Simulation summary

Q: What does r²SCAN on HSE06 geometries give for the N-Sb pair (N_O–Sb_Sn) in tetragonal rutile SnO2 (charge +1, spin 1/2, about Cs symmetry, nucleus: Sn with 5 O at 2.04 to 2.13 Å and 1 N at 2.14 Å, 2.14 Å from the atom with the most spin) (remark: the isotropic part lacks core polarization)?
A: The isotropic ¹¹⁹Sn hyperfine coupling a is 320 MHz and the axial ¹¹⁹Sn hyperfine coupling b (A∥ = a + 2b) is 10.3 MHz.

Task: estimate the r²SCAN on HSE06 geometries result for the Pt-Sn pair (Pt_Si–Sn_Si) in diamond cubic Si (space group Fd-3m) (charge +1, spin 1/2, about Cs symmetry, nucleus: Sn with 3 Si at 2.55 to 2.56 Å and 1 Pt at 2.59 Å, part of the defect, 3.92 Å from the atom with the most spin) (remark: the isotropic part lacks core polarization).
Answer: isotropic ¹¹⁹Sn hyperfine coupling a 110 MHz and axial ¹¹⁹Sn hyperfine coupling b (A∥ = a + 2b) -5.69 MHz